According to HSE06 ΔSCF on r²SCAN+rVV10 geometries, an O atom (in C3H8O3V; bonded to C and V) of the adsorbed product of the step O-VO(OiPr)2* + H2O → O-VO(OH)(OiPr)* + iPrOH (earlier: VO(OiPr)3 binds at O-H and loses OiPr as iPrOH) on α-cristobalite SiO2(101) with 4.9 single silanols per nm² (coverage 0.61 per nm²) (remark: its lab check passed, but had no case like this; the product may have lower forms) has an O 1s core-level binding energy (CLBE, from the surface's pre-adsorption vacuum level, aligned to one measured peak) of 537.53 eV and a ΔEB(O 1s) relative to the substrate line of -0.42 eV.

At the PBEsol ΔSCF on r²SCAN+rVV10 geometries level, an O atom (bonded to H and C, and to Hf of the surface; donating an H bond to F) of intact adsorbed iPrOH on amorphous HfO2 surface with F at an areal density of 6.7 atoms/nm² (coverage 0.84 per nm²) (remark: its lab check passed, but had no case like this; one small patch, and a learned potential made the glass; the surface is metastable, as it has a lower form; a bond of the surface opens) shows an O 1s core-level binding energy (CLBE, from the surface's pre-adsorption vacuum level, aligned to one measured peak) of 539.04 eV and a ΔEB(O 1s) relative to the substrate line of 3.26 eV.